Computed values

At the HSE06 level, MnGaAl in #131 (remark: doubtful; without LO-TO splitting) shows a highest Γ-point phonon frequency of 353 cm⁻¹.